At the r2SCAN+rVV10 level, Y6Ge3TeS2 (space group C2/m, No. 12) shows a mean atomic volume of 24.8 A^3/atom. At the r2SCAN+rVV10 level, RbLiPbBr4 (space group P21/m) shows a Li NQCC (absolute value) of 0.020 MHz, a highest NQR transition frequency for Li of 0.011 MHz, a Pb-site Vzz of 16.7 ×10²¹ V/m² and a quadrupole asymmetry parameter for lead of 0.54. According to r2SCAN meta-GGA, rubidium thiobarbiturate (space group C2/m, No. 12) has an electron occupation of the 4p subshell per rubidium atom of 6.0, a rubidium 4p band centre (filled states only, valence band top at zero) of -10.02 eV, an electron occupation of the 2p subshell per carbon atom of 2.3, a carbon 2p band centre (filled states only, valence band top at zero) of -6.15 eV, an electron occupation of the 2p subshell per oxygen atom of 4.8 and an oxygen 2p band centre (filled states only, valence band top at zero) of -3.67 eV. According to r2SCAN meta-GGA, the thorium germanide Th2Ge (space group I4/mcm, No. 140) has an electron occupation of the 6d subshell per thorium atom of 2.9, an EF-referenced center of mass of the occupied Th 6d partial DOS of -1.51 eV, an electron occupation of the 5f subshell per thorium atom of 0.4, an EF-referenced center of mass of the occupied Th 5f partial DOS of -1.18 eV, an electron occupation of the 4s subshell per germanium atom of 1.3 and an EF-referenced center of mass of the occupied Ge 4s partial DOS of -8.26 eV. According to r2SCAN meta-GGA, ε-diiron carbide (space group P-31m, No. 162) has an average net Bader charge per Fe atom of 0.64 e and an average net Bader charge per C atom of -1.29 e. According to r2SCAN meta-GGA, AgZn8 (space group C2/m) (remark: metallic, and in good metals electrons carry most of the heat) has a Pugh ratio (K/G) of 2.65, a longitudinal sound velocity of 4.23 km s⁻¹, a shear sound velocity of 2.12 km s⁻¹, an average sound speed v_avg of 2.37 km s⁻¹, a Debye temperature (ΘD) of 291 K and a minimum lattice thermal conductivity of 0.80 W/m-K. According to r2SCAN+U, quadruple perovskite YCu3Fe4O12 (space group Im-3, No. 204) has a Pugh ratio (K/G) of 2.07, a longitudinal sound velocity of 7.75 km s⁻¹, a shear sound velocity of 4.20 km s⁻¹, an average sound speed v_avg of 4.69 km s⁻¹, a Debye temperature (ΘD) of 648 K and a minimum lattice thermal conductivity of 1.9 W/m-K. According to r2SCAN meta-GGA, Ca4GeP4 (space group P42/nmc) has a density of states effective mass for electrons of 0.55 m_0, a NC (300 K) of 1e+19 cm^-3, an energy difference between the first and second conduction bands of 0.66 eV, a mh* of 1.0 m_0, a m*_DOS,h of 2.0 m_0 and an effective density of states for holes at T = 300 K of 7.2e+19 cm^-3. At the r2SCAN meta-GGA level, Rb2Pd4U6S17 (space group P4/mnc) shows a crystallographic density Dx of 6.14 g/cm^3. According to r2SCAN meta-GGA, intermetallic Mg5InSn6 (space group Immm, No. 71) has an unscreened free-carrier plasma energy ħω_p of 7.65 eV, a minimum unscreened plasma energy over polarizations of 5.91 eV, a lowest volume plasmon energy Ep of 12.66 eV, a negative of the ratio of the real to the imaginary part of the permittivity at 633 nm of 1.2, an αs (opaque sample) of 17 % and a VLT (10 nm film) of 17 %. At the r2SCAN+rVV10 shifted to the HSE06 gap level, NdDyH2I4 (space group P-6m2, No. 187) (remark: 4f levels left out) shows a photon energy at which the direct absorption coefficient reaches 1 μm⁻¹ of 3.78 eV, a calculated absorption onset relative to the band gap of 0.24 eV, a photon energy at which the direct absorption coefficient reaches 10 μm⁻¹ of 4.13 eV, an absorption coefficient at 589 nm from direct transitions of 0.00 per μm and a theoretical maximum power conversion efficiency of a 0.5 μm thick solar cell from direct absorption of 0.3 %. At the r2SCAN meta-GGA level, CaBiMgO4 (space group Imma) shows a D(EF) with spin-orbit interaction of 0.23 per eV per atom.